Within LDA, trigonal lithium hafnium nitride LiHf₂N₃ (P3̄m1) is found to have a mean electron effective mass of 0.58 electron masses.

Within r2SCAN, tetragonal sodium aluminum fluoride Na₃AlF₆ (I4/mmm) (at 10 GPa) is found to have a mean electron effective mass of 0.61 electron masses.

monoclinic ordered Mg₀.₅Zn₀.₅O (Cm) (+0.8% biaxial strain in the (001) plane) was studied in PBEsol+D3, where its mean electron effective mass equals 0.26 electron masses.

rhombohedral SbAlO₃ (R3m) was studied in rSCAN, where its mean electron effective mass equals 0.41 electron masses.

Within r²SCAN+D3(BJ), W2HfS5Te (Cm) (remark: doubtful) is found to have a mean electron effective mass of 1.81 electron masses.

Within PBEsol, cubic Rb₂NaNF₆ (Fm3̄m) is found to have a mean electron effective mass of 1.44 electron masses.

Within rev-vdW-DF2, monoclinic ordered Sr₀.₅Ca₀.₅Bi₂O₄ (Cm) is found to have a mean electron effective mass of 0.47 electron masses.

triclinic cesium tin lead selenide Cs₂SnPbSe₆ (P1) (+1% biaxial strain in the (001) plane) was studied in HSE06 (remark: doubtful: it relaxed to a cell whose proportions differ from the given one's by over 8%), where its mean electron effective mass equals 0.76 electron masses.